First-principles data

* CaPtSi [P213], Sn substituting for Si (Sn_{Si}), 1 in 16: GGA-PBEsol energy of substitution 0.9 eV
* K2PuCl6 [C2/m], (001) surface plane, 12.0 Å film: HISS (remark: doubtful: the cells may differ in a second way, such as a distortion that only some of them made, so their differences needn't come from the stated change) E_vac − E_VBM 8.7 eV
* In8Bi4SeS3 [C222]: r²SCAN DOS near EF (about ±0.4 eV) 0.293 states/eV per atom
* Cu2SnSSe2 [Cmc21]: HSE calculated energy gap 0.4 eV
* CuTeSe [P213]: rev-vdW-DF2 (remark: doubtful: it includes the strain energy of another functional's geometry) formation enthalpy 0.0 eV/atom
* L21 FeCo2Ge, Ni substituting for Fe (Ni_{Fe}), 25% Ni: PBEsol+DMFT maximum dynamically screened moment of a d shell in the paramagnetic state 2.577 Bohr magnetons, largest instantaneous d-electron local moment 2.767 Bohr magnetons
* YSc2WHf3N8 [C2/m]: MACE-MPA-0 (machine-learned potential) bulk modulus B0 205 GPa
* Ag2RhCl6 [R-3], neutral O interstitial, 36-atom cell, from the pure elements: OFR2 (remark: doubtful: it includes the strain energy of another functional's geometry) E_f 2.0 eV